Simulation summary

formula  symmetry  case  method  remark  result
InGaZnO4 with an amorphous structure  -  O atom (neighbours Zn at 1.97 Å (which has 5 O), Zn at 2.00 Å (4 O), Zn at 2.05 Å (4 O), In at 2.07 Å (5 O); 2.44 Å from the defect) at interstitial H (charge -1; as H on metal; nearest metals Zn at 1.6 Å, Zn at 1.8 Å, In at 2.7 Å, In at 2.7 Å and Zn at 3.2 Å)  r²SCAN  not checked against measurements; a learned potential made the glass; usually not the lowest form at this charge; includes a lasting rearrangement of the glass; without the cell's charged background, about 0.2 eV higher per unit of positive charge; with the core hole its sign may differ  O 1s XPS binding energy shift (initial-state approximation) referenced to the mean of all O sites in the defect-free film -0.74 eV; initial-state ΔBE(O 1s) vs. the same atom without the defect -0.66 eV
a-Al2O3 with a surface OH coverage of 7.2 per nm²  -  H2O adsorbed on a full inhibitor layer of (dimethylamino)trimethylsilane (bound by SiMe3(NMe2) + H* → SiC3H9* + C2H7N; 2.7 per nm²), 1.11 nm² cell  r2SCAN+rVV10  one patch of a glass that a learned potential made; the slab has a lower form  adsorption-induced dipole moment per cell, positive if its positive end points away from the surface 0.25 e Å; ZPE correction to E_ads 0.12 eV; entropy of adsorption in the harmonic approximation at 250 °C and 1 bar -156 J/(mol K)
clean Si(001)-(2×1) with a single substitutional Ga in the top layer, at the nearest equivalent site not directly bonded to the reaction site  -  reaction SiH2Cl2(g) → SiHCl2* + H* (dissociative adsorption) at the two atoms of one dimer (bare Si and bare Si), 2.36 nm² cell  r2SCAN+rVV10  not checked against measurements  adsorption energy prior to reaction, negative for binding -0.58 eV; energy of reaction, from isolated reactants to product -2.40 eV
gas-phase dissociation AlMe(NMe2)2⁻ → Al(NMe2)2⁻ + CH3  -  -  ωB97M-V//ωB97X-D3(BJ)  not checked against measurements; the ion is at best metastable  ΔE of dissociation at 0 K 2.11 eV
dissociative electron capture by gaseous PtBr(CO)2 to form the PtBr(CO)⁻ anion and neutral CO  -  -  r2SCAN-D4//ωB97X-D3(BJ)  not checked against measurements  0 K thermochemical threshold energy -2.22 eV
Pt(MeCp)Me3 adsorbed on Ru(0001), with a full layer of H in fcc hollows  -  coverage 0.99 per nm², intact  r2SCAN+rVV10  -  Q_Bader(adsorbate), net 0.07 e; adsorbate-induced work function change -0.15 eV
Zn/Si co-substituted wurtzite AlN with cation-site fractions of 8.33% Zn and 8.33% Si  -  (0001) film at +3% biaxial strain, one quasi-random Al40Zn4Si4N48 cell, uniform polarization reversal through the layered hexagonal structure  LDA  the same calculation in r2SCAN+rVV10 missed its lab check; real films switch at far lower fields  intrinsic coercive field from the maximum slope of the switching path, forward 23.4 MV/cm; Ec,int from the path's maximum slope, backward direction 23.9 MV/cm
gas-phase reaction In(MeCp) → In + MeCp  -  -  a collision-limit estimate on PBE0-D3(BJ)  not checked against measurements; spin-orbit coupling is treated only roughly  upper bound on log10(k∞/s⁻¹) at 200 °C -15.2; upper bound on log10(k∞/s⁻¹) at 300 °C -9.6; upper bound on log10(k∞/s⁻¹) at 400 °C -5.7
zinc-blende InSb  F-43m  Ti on In's site  DD-RSH-CAM  a charge may not be stable; this method missed its lab check  most positive stable charge state 0.00 e; minimum stable charge state -1 e
the gas-phase dissociation Mo(dmae) → Mo + dmae  -  dmae: 2-dimethylaminoethoxo  PBE0-D3(BJ)//ωB97X-D3(BJ)  not checked against measurements  bond dissociation energy (BDE) at 0 K 3.07 eV
pristine monoclinic HfO2(-111)  -  etch step *HfCl + HCl(g) → *HfCl-Cl + H (on 1 O) (HCl splitting its H-Cl bond; once the site has reacted with 1 HCl), 1.31 nm² cell  r2SCAN+rVV10  not checked against measurements; a higher saddle may lie on the way; a lower path may exist; other bonds change too; the product isn't quite the equation's; the saddle covers only a later part of the step; the saddle covers only part of the step  reverse reaction barrier 0.29 eV
amorphous InGaZnO_x (In/Ga/Zn molar ratio 1/4/1)  -  In atom (neighbours O at 2.04, 2.11, 2.15, 2.18 and 2.22 Å; nearest metal Ga at 2.94 Å; 4.61 Å from the defect) at an O vacancy (charge +1; the missing O was bonded to 1 In and 2 Ga; nearest metals Ga at 1.7 Å, In at 2.2 Å, Ga at 2.7 Å, In at 3.4 Å and Ga at 3.4 Å)  HSE06 on r2SCAN geometries  a learned potential made the glass; this form is never the stable one in HSE06  integrated s spin density within the atom's PAW sphere 0.008 electrons; on-site p spin magnetisation within the PAW radius 0.005 electrons; nd↑ − nd↓ in the atom's PAW sphere 0.002 electrons
monoclinic zirconium oxide  #14  osmium replacing zirconium (OsZr), net spin 3 μB at charge +1 and 2 μB at charge 0  HSE06  the host also self-traps holes; such values missed their lab check  emission bandwidth at 0 K for hole capture by a center of charge 0 0.53 eV
the reactant complex of the gas-phase oxidative addition IrCl(CO)2 + NH3 → IrH(NH2)Cl(CO)2  -  singlet  ωB97M-V//ωB97X-D3(BJ)  not checked against measurements  enthalpy at 298 K with respect to the infinitely separated reactants -164.8 kJ mol⁻¹
PtSi (platinum monosilicide)  #62  suspended 0.46 nm diameter [010]-oriented nanowire, 4 atoms per repeat, as Pt2Si2  PBEsol on rescaled r2SCAN geometries  this method missed its lab check on elements' work functions; the relaxation wasn't fully converged  electron work function 4.36 eV
amorphous indium gallium oxide with an atomic In:Ga ratio of 3:1  -  O atom (bonded to 3 In and 1 Ga; 3.72 Å from the defect) at interstitial H (charge -1; as a hydroxyl; nearest metals In at 2.5 Å, In at 2.7 Å, In at 2.7 Å, In at 2.7 Å and In at 2.8 Å)  LAK on r2SCAN geometries  such values missed their lab check; a learned potential made the glass; it may ionize in a larger cell; metals trap two of the electrons, and in HSE06 such forms are almost never as stable as charge +1  C_Q (e²qQ/h) of ¹⁷O 2.36 MHz
TiAs2 (titanium diarsenide)  #58  r2SCAN structure, axes c < a < b  r2SCAN + SOC + Boltzmann transport with a constant mean free path  not checked against measurements  transverse orbital magnetoresistance Δρ/ρ at Bλ = 100 T nm (averaged over three axes) 3.1 %; transverse orbital magnetoresistance Δρ/ρ at Bλ = 1000 T nm (averaged over three axes) 78 %; orbital LMR at B × MFP = 100 T nm (mean of three axes) 0.89 %; orbital LMR at B × MFP = 1000 T nm (mean of three axes) 12 %
pristine bixbyite-type In2O3(111) after adsorption of 13.5 H/nm²  -  1.78 nm² cell  r2SCAN+rVV10  a rebuilt layer, which a real surface needn't reach; electrons probably enter the slab's conduction band, so it's sensitive to the cell and method; from a provisional projection  initial-state average ICOHP of the back bonds to In left unbroken, for surface O that gains 1 added H neighbors -3.74 eV; post-modification mean ICOHP of surviving back bonds to In at surface O bonded to 1 added H -2.93 eV
substitutional F at the O site in a-InGaZnO with In:Ga:Zn = 4:2:3  -  at an O site originally bonded to Ga at 1.82 Å, Zn at 1.97 Å, Zn at 2.02 Å, In at 2.26 Å, Fermi level at the conduction band minimum, against ½F2 and ½O2  HSE06  a learned potential made the glass; not checked against measurements; one site in one model  ΔEf (charge +1) -0.82 eV; ΔEf (charge -1) 1.00 eV
isolated system of one neutral magnesium atom and one neutral platinum atom  -  lowest electronic state found, relative to the separate atoms  scalar-relativistic ωB97M-V  not checked against measurements; lacks spin-orbit coupling, which matters here  pair potential V(r) at r = 0.9 Å 173.7 eV; pair potential V(r) at r = 1 Å 110.3 eV; pair potential V(r) at r = 1.1 Å 70.39 eV; pair potential V(r) at r = 1.2 Å 44.72 eV; pair potential V(r) at r = 1.3 Å 28.33 eV; pair potential V(r) at r = 1.4 Å 17.64 eV
H⁻ production by DEA to gas-phase GeHFCl with GeFCl as the neutral fragment  -  -  PBE0-D3(BJ)//ωB97X-D3(BJ)  not checked against measurements  0 K thermochemical threshold energy 0.59 eV
rutile germanium oxide  #136  complex formed by hydrogen in an interstitial position and a vacancy on the germanium sublattice (H_i–V_Ge), charge -3, atom: O with 1 H at 0.99 Å and 2 Ge at 1.88 to 1.89 Å, 1.0 Å from the defect  HSE06 ΔSCF on r2SCAN geometries  such values missed their lab check  ΔBE(O 1s) vs. defect-free bulk -0.13 eV
2H-MoS2  P63/mmc  Si on S's site  r2SCAN+rVV10  the spin is unsure  unpaired electron number in the q = 0 state 2; unpaired electron number in the q = -1 state 1; unpaired electron number in the q = -2 state 0.0; local magnetic moment on the Si atom in charge state 0, within its PAW sphere 0.31 μ_B; local magnetic moment on the Si atom in charge state -1, within its PAW sphere 0.23 μ_B
H2F3⁻-mediated Si–N bond breaking in the Si(OH)3-NH2 cluster model of silicon nitride in water  -  3 further explicit waters, etchant at 1 mol/L, associative path  PBE0-D3(BJ)/SMD//B3LYP-D4  this method missed its lab check; the change with temperature is unreliable; ωB97M-V's Si-N barriers are far below those from measured etch rates  log10 of the Eyring rate constant per bond (s⁻¹) at 80 °C and 1 M etchant 8.6
perovskite SrTiO3 with 4 Ti replaced by Sn in a supercell of 8 formula units  -  one quasi-random cell, stress-free, space group Cc, pseudocubic axes a ≤ b ≤ c, single domain at 0 K and fixed strain  PBEsol  the same calculation in r2SCAN+rVV10 missed its lab check; the cell is polar, so this may be a frozen ferroelectric's response; its symmetry isn't settled; omits the quantum motion that keeps real SrTiO3 non-polar  smallest eigenvalue of the static dielectric tensor 33.0; intermediate principal value of the static permittivity tensor 41.4; largest principal static dielectric constant 71.6
Janus WSSe (S-W-Se from bottom to top) on monolayer WSe2 with AbA BaB stacking  -  sites lettered from the bottom, anions in capitals, strained to a common lattice  r2SCAN+rVV10  not checked against measurements  valence band edge Ev(K) relative to the vacuum above the top surface -4.662 eV; VBM weight on layer 1 from the bottom 99 %; VBM weight on layer 2 from the bottom 1 %; CBM energy at the K point referenced to the top-surface vacuum level -3.644 eV; layer-projected weight of the conduction band minimum (CBM) on layer 1 from the bottom 0.00 %; layer-projected weight of the conduction band minimum (CBM) on layer 2 from the bottom 100 %
GaN (gallium(III) nitride)  -  tantalum replacing gallium (TaGa), charge +2, no free-carrier scattering, 1e20 defects/cm³  HSE06 (partly with r2SCAN force constants) + T-matrix and Boltzmann transport  the same calculation in r2SCAN missed its lab check on dopants that give free carriers; the defect's scattering is probably a little low; from a small supercell, whose images affect the defect strongly  lattice thermal conductivity perpendicular to the c axis at 300 K 105 W/(m·K); c-axis lattice thermal conductivity κL at 300 K 97.3 W/(m·K)
full-Heusler Ga2IrLi  -  r2SCAN structure  r2SCAN + Boltzmann transport with a constant mean free path  not checked against measurements  transverse orbital magnetoresistance Δρ/ρ at Bλ = 100 T nm (averaged over three axes) 0.38 %; transverse orbital magnetoresistance Δρ/ρ at Bλ = 1000 T nm (averaged over three axes) 15 %; orbital LMR at B × MFP = 100 T nm (mean of three axes) 0.29 %; orbital LMR at B × MFP = 1000 T nm (mean of three axes) 11 %
bare Cu(111) surface  -  reaction toluidine → C7H8N* + H* (by C-H scission; toluidine = p-toluidine), 0.88 nm² cell  r2SCAN+rVV10  -  C–H separation at the saddle point for the bond that breaks 1.84 Å; lower limit of the transition-state imaginary frequency 296 cm-1; zero-point energy of the transition state less that of the separated reactants -0.20 eV
the reaction cyclo[C(CH2CH3)(O)CHCHCHCH]* + O* → cyclo[C(CH2CH3)(O)CHCCHCH]* + OH* on Rh(211)  -  -  optB88-vdW//rev-vdW-DF2  not checked against measurements  ΔE_rxn (species adsorbed separately) 0.17 eV
HfO2 (polar orthorhombic, Pca2_1) with Zr on 50% of cation sites, dopants filling adjacent cation planes in turn, the planes perpendicular to the orthorhombic c axis of the polar phase  -  stress-free, Hf16Zr16O64 cell, uniform polarization reversal with oxygen crossing the cation planes, through Pbcm  r2SCAN+rVV10  -  average displacement of the anions with respect to the cations 0.692 Å; effective charge of an anion over its travel -2.03 e
single N atom inserted into amorphous Ru50Ta50  -  in one cell, at the most stable site, with nearby atoms Ta 2.04, Ta 2.06, Ru 2.09, Ta 2.09, Ta 2.17 Å away, without zero-point energy  RPBE on rescaled r2SCAN geometries  not checked against measurements; a learned potential made the glass  solution energy E_sol at the lowest-energy site (per atom, referenced to N2 gas) -1.49 eV